Calculated properties

Crystal & Space group & Functional & Result \\
\hline
V$_{5}$Ta$_{5}$Ge$_{6}$ & Amm2 & r2SCAN meta-GGA & 5d-projected local density of states at the Fermi level per eV per tantalum atom 0.57; 3d-projected local density of states at the Fermi level per eV per vanadium atom 0.83; 4s-projected local density of states at the Fermi level per eV per germanium atom 0.009; 4p-projected local density of states at the Fermi level per eV per germanium atom 0.060 \\
EuYbPd2Pb4 & Amm2 & r2SCAN meta-GGA & 6p-projected local density of states at the Fermi level per eV per lead atom 0.34 \\
CsCl-type RuV & - & r2SCAN meta-GGA & 3d-projected local density of states at the Fermi level per eV per vanadium atom 1.28; 4d-projected local density of states at the Fermi level per eV per ruthenium atom 0.58 \\
Pd$_{12}$ScY$_{3}$ & P4/mmm & r2SCAN meta-GGA & 4d-projected local density of states at the Fermi level per eV per yttrium atom 0.35; 3d-projected local density of states at the Fermi level per eV per scandium atom 0.34; 4d-projected local density of states at the Fermi level per eV per palladium atom 0.26 \\
Cu$_{3}$Pd$_{2}$Ba & P6/mmm & r2SCAN meta-GGA & 5d-projected local density of states at the Fermi level per eV per barium atom 0.31; 4d-projected local density of states at the Fermi level per eV per palladium atom 0.13; 3d-projected local density of states at the Fermi level per eV per copper atom 0.073 \\
Ga$_{7}$Zn$_{2}$Mg & Cmmm & r2SCAN meta-GGA & 3d-projected local density of states at the Fermi level per eV per zinc atom 0.013; 4s-projected local density of states at the Fermi level per eV per gallium atom 0.091; 4p-projected local density of states at the Fermi level per eV per gallium atom 0.31 \\
SnPd$_{2}$BaSb & P4/nmm & r2SCAN meta-GGA & 5d-projected local density of states at the Fermi level per eV per barium atom 0.46; 4d-projected local density of states at the Fermi level per eV per palladium atom 0.28; 5s-projected local density of states at the Fermi level per eV per tin atom 0.058; 5p-projected local density of states at the Fermi level per eV per tin atom 0.82; 5s-projected local density of states at the Fermi level per eV per antimony atom 0.068; 5p-projected local density of states at the Fermi level per eV per antimony atom 0.43 \\
Nb3AuN & Cmcm & r2SCAN meta-GGA & 4d-projected local density of states at the Fermi level per eV per niobium atom 0.86; 5d-projected local density of states at the Fermi level per eV per gold atom 0.15; 2p-projected local density of states at the Fermi level per eV per nitrogen atom 0.055 \\